According to vdW-DF, Ca1 Co1 Ge2 Ru1 (space group I-4m2, #119) has a density of states within about 0.2 eV of the Fermi level of 0.558 states/eV per atom. According to r2SCAN+rVV10, NiCo6Al (space group P4/mmm) has a density of states within about 0.2 eV of the Fermi level of 0.809 states/eV per atom, a spin polarisation near the Fermi level of -70.49 % and a largest spin moment on one atom of 2.025 μB.